When the perovskite polymorph of SrTiO3 ((110) film at -1% biaxial strain, space group Imm2, pseudocubic axes a ≤ b) is calculated with PBEsol on r2SCAN+rVV10 geometries (remark: not checked against measurements), the average Born effective charge of Sr along the a axis is 2.55 e, the bb component of the Born effective charge tensor averaged over Sr sites is 2.55 e, the average dynamical effective charge of strontium in the c direction is 2.52 e, the average Born effective charge of Ti along the a axis is 7.23 e, the bb component of the Born effective charge tensor averaged over Ti sites is 7.23 e and the average dynamical effective charge of titanium in the c direction is 7.33 e. When the perovskite polymorph of SrTiO3 ((110) film clamped to the lattice of SrIrO3, space group Cc, pseudocubic axes a ≤ b) is calculated with PBEsol on r2SCAN+rVV10 geometries (remark: not checked against measurements; its symmetry isn't settled), the average Born effective charge of Sr along the a axis is 2.54 e, the bb component of the Born effective charge tensor averaged over Sr sites is 2.54 e, the average dynamical effective charge of strontium in the c direction is 2.56 e, the average Born effective charge of Ti along the a axis is 7.12 e, the bb component of the Born effective charge tensor averaged over Ti sites is 7.11 e and the average dynamical effective charge of titanium in the c direction is 6.61 e. When SrHfO3 (perovskite, 8 f.u. cell, 1 Si in place of Hf) (R-3, stress-free, axes a_pc ≤ b_pc ≤ c_pc) is calculated with PBEsol on r2SCAN+rVV10 geometries (remark: not checked against measurements), the average Born effective charge of Sr along the a axis is 2.54 e, the bb component of the Born effective charge tensor averaged over Sr sites is 2.54 e, the average dynamical effective charge of strontium in the c direction is 2.54 e, the average Born effective charge of Hf along the a axis is 5.66 e, the bb component of the Born effective charge tensor averaged over Hf sites is 5.66 e and the average dynamical effective charge of hafnium in the c direction is 5.66 e. When perovskite SrTiO3 ((111) film clamped to the lattice of BaSnO3, space group Cc, pseudocubic axes a ≤ b ≤ c) is calculated with PBEsol on r2SCAN+rVV10 geometries (remark: not checked against measurements), the average Born effective charge of Sr along the a axis is 2.55 e, the bb component of the Born effective charge tensor averaged over Sr sites is 2.57 e, the average dynamical effective charge of strontium in the c direction is 2.57 e, the average Born effective charge of Ti along the a axis is 5.60 e, the bb component of the Born effective charge tensor averaged over Ti sites is 5.72 e and the average dynamical effective charge of titanium in the c direction is 5.73 e. When the Sr3Zr2O7 member of the Ruddlesden-Popper homologous series ((001) film at +2% biaxial strain, space group Cmc21, the ideal Ruddlesden-Popper cell's axes a ≤ b) is calculated with PBEsol on r2SCAN+rVV10 geometries (remark: not checked against measurements), the average Born effective charge of Sr along the a axis is 2.42 e, the bb component of the Born effective charge tensor averaged over Sr sites is 2.42 e, the average dynamical effective charge of strontium in the c direction is 2.58 e, the average Born effective charge of Zr along the a axis is 5.77 e, the bb component of the Born effective charge tensor averaged over Zr sites is 5.77 e and the average dynamical effective charge of zirconium in the c direction is 5.41 e. When a (001) superlattice composed of the perovskites SrTiO3 and CaHfO3 (1 and 1 cation planes in turn, stress-free, space group Pc, pseudocubic axes a ≤ b) is calculated with PBEsol on r2SCAN+rVV10 geometries (remark: not checked against measurements), the average Born effective charge of Sr along the a axis is 2.51 e, the bb component of the Born effective charge tensor averaged over Sr sites is 2.51 e, the average dynamical effective charge of strontium in the c direction is 2.50 e, the average Born effective charge of Ca along the a axis is 2.50 e, the bb component of the Born effective charge tensor averaged over Ca sites is 2.50 e and the average dynamical effective charge of calcium in the c direction is 2.47 e. When SrTiO3 (perovskite, 4 f.u. cell, 1 Si in place of Ti) (P4/m, stress-free, axes a_pc ≤ b_pc ≤ c_pc) is calculated with PBEsol on r2SCAN+rVV10 geometries (remark: not checked against measurements), the average Born effective charge of Sr along the a axis is 2.55 e, the bb component of the Born effective charge tensor averaged over Sr sites is 2.55 e, the average dynamical effective charge of strontium in the c direction is 2.57 e, the average Born effective charge of Si along the a axis is 5.31 e, the bb component of the Born effective charge tensor averaged over Si sites is 5.31 e and the average dynamical effective charge of silicon in the c direction is 5.23 e. We ran PBEsol on r2SCAN+rVV10 geometries on (La, Al) co-doped Ruddlesden-Popper Sr3Ti2O7 (2 La on Sr sites and 2 Al on Ti sites per 2 formula units) (lowest arrangement found, stress-free, space group Cmcm, the ideal Ruddlesden-Popper cell's axes a ≤ b) (remark: not checked against measurements) and found that its average Born effective charge of Sr along the a axis is 2.41 e, its bb component of the Born effective charge tensor averaged over Sr sites is 2.41 e, its average dynamical effective charge of strontium in the c direction is 2.95 e, its average Born effective charge of La along the a axis is 4.47 e, its bb component of the Born effective charge tensor averaged over La sites is 4.47 e and its average dynamical effective charge of lanthanum in the c direction is 3.57 e. We ran PBEsol on r2SCAN+rVV10 geometries on nonstoichiometric perovskite SrTiO3 missing 1 Ti and 2 O per 8-formula-unit supercell (lowest-energy configuration found, zero stress, space group P1, pseudocubic axes with a ≤ b ≤ c) (remark: not checked against measurements) and found that its average Born effective charge of Sr along the a axis is 2.56 e, its bb component of the Born effective charge tensor averaged over Sr sites is 2.56 e, its average dynamical effective charge of strontium in the c direction is 2.42 e, its average Born effective charge of Ti along the a axis is 6.06 e, its bb component of the Born effective charge tensor averaged over Ti sites is 6.04 e and its average dynamical effective charge of titanium in the c direction is 6.07 e. When the perovskite polymorph of SrTiO3 ((001) film clamped to the lattice of SrNbO3, space group Ima2, pseudocubic axes a ≤ b) is calculated with PBEsol on r2SCAN+rVV10 geometries (remark: not checked against measurements), the average Born effective charge of Sr along the a axis is 2.60 e, the bb component of the Born effective charge tensor averaged over Sr sites is 2.60 e, the average dynamical effective charge of strontium in the c direction is 2.49 e, the average Born effective charge of Ti along the a axis is 5.74 e, the bb component of the Born effective charge tensor averaged over Ti sites is 5.74 e and the average dynamical effective charge of titanium in the c direction is 6.93 e. When a (110) superlattice composed of the perovskites SrTiO3 and BaTiO3 (2 and 2 cation planes in turn, stress-free, space group Pc, pseudocubic axes a ≤ b) is calculated with PBEsol on r2SCAN+rVV10 geometries (remark: not checked against measurements), the average Born effective charge of Sr along the a axis is 2.60 e, the bb component of the Born effective charge tensor averaged over Sr sites is 2.60 e, the average dynamical effective charge of strontium in the c direction is 2.55 e, the average Born effective charge of Ba along the a axis is 2.76 e, the bb component of the Born effective charge tensor averaged over Ba sites is 2.76 e and the average dynamical effective charge of barium in the c direction is 2.79 e. When SrTiO3 (perovskite, 8 f.u. cell, 1 Cd in place of Sr) (stress-free, space group C2, pseudocubic axes a ≤ b ≤ c) is calculated with PBEsol on r2SCAN+rVV10 geometries (remark: not checked against measurements), the average Born effective charge of Sr along the a axis is 2.53 e, the bb component of the Born effective charge tensor averaged over Sr sites is 2.53 e, the average dynamical effective charge of strontium in the c direction is 2.56 e, the average Born effective charge of Cd along the a axis is 2.56 e, the bb component of the Born effective charge tensor averaged over Cd sites is 2.56 e and the average dynamical effective charge of cadmium in the c direction is 2.78 e.